Computed values

With HISS, we obtain for a complex of a Ti dopant on a Hf site and N at an interstitial site in monoclinic HfO2 (net spin 1 μB at charge +2 and 0 μB at charge +1) an offset ΔQ of the potential energy curve minima for charge states +2 and +1 of 3.42 amu^½ Å and a maximum ionic displacement between the +2 and +1 charge states of 0.52 Å.
Calculations on the product complex of the gas-phase protolysis NbCp(CO)4 + CH3OH → Nb(CH3O)(CO)4 + CpH (singlet) with ωB97M-V//ωB97X-D3(BJ) (remark: not checked against measurements) yield a 298 K enthalpy referenced to the isolated reactants of 92.3 kJ/mol.
Calculations on the aqueous cleavage of the Sn-O bond of Sn(OH)3-OSn(OH)3 (a cluster model of SnO2) by HF2⁻ (2 further explicit waters, etchant at 1 mol/L, a path on which the metal first binds the new group) with ωB97M-V/C-PCM//B3LYP-D4 (remark: this method missed its lab check; the metal has fewer neighbors than in many solids, so may react far more easily than its film; the metal may hold too few waters; ωB97M-V's barriers on metals are below measured ones; forms with a further bridge, which can be much lower, were left out) yield a largest free energy barrier at 25 °C measured from the reactants or any preceding minimum of 53.0 kJ/mol and a per-bond log10 TST rate (rate in s⁻¹) for 1 M etchant at T = 25 °C of 3.5.
With r2SCAN+rVV10, we obtain for a Mo atom (in C5MoO5; bonded to 5 C, and to O of the surface) of reacted Mo(CO)6 (split into C5MoO5 (on O) and CO (on W)) on (110) surface of tungsten with a 2×1 superstructure of oxygen in threefold hollows at half-monolayer coverage (coverage 0.88 per nm²) (remark: other products may be lower) a shortest Mo–C bond of 1.98 Å, a longest Mo–C bond length of 2.09 Å, a Mo–O bond length to the surface of 2.24 Å and a height h above the top non-H atom of the adsorbate-free slab of 2.0 Å.
Calculations on atomic Ru adsorbed on Ru/Si-terminated CsCl-type RuSi(110) precovered with 12.3 Si per nm² (0.97 nm² cell) with rev-vdW-DF2 (remark: the surface itself rearranges) yield a q_ads (Bader) of -0.92 e, an adsorbate-induced work function change of 0.04 eV and a highest harmonic vibrational frequency of the adsorbate of 213 1/cm.
Calculations on a complex of a B dopant on a Si site and a Sn dopant on a Si site in α-quartz SiO2 (in its lowest form at each charge) with DFT-HSE06 (remark: not checked against measurements) yield a (0/1−) charge transition level above the VBM of 1.96 eV, a pressure coefficient of the energy separation from the VBM up to the (0/-1) level of -5 meV/GPa and a pressure coefficient of the (0/-1) transition level relative to the conduction band, as depth below the CBM of 110 meV/GPa.
Calculations on an O atom (neighbours Ga at 1.86 Å (which has 5 O), Ga at 1.87 Å (4 O), Ga at 1.88 Å (3 O); 2.85 Å from the defect) at an O vacancy (charge +1; the missing O was bonded to 3 Ga; nearest metals Ga at 1.6 Å, Ga at 2.1 Å, Ga at 2.2 Å, Ga at 3.1 Å and Zn at 3.3 Å) in a-GaZnO (Ga:Zn = 2:1) with DFT-r2SCAN (remark: a learned potential made the glass; this form is never the stable one in HSE06) yield a s-orbital spin population in the atom's PAW sphere of 0.006 electrons and an on-site p spin magnetisation within the PAW radius of 0.053 electrons.
Calculations on amorphous Ga-Zn-O (Ga:Zn = 1:1) containing one interstitial O2 molecule with DFT-r2SCAN (remark: a learned potential made the glass; not checked against measurements, and a related check on crystals missed) yield a σ(U) over sites next to voids of 0.47 eV.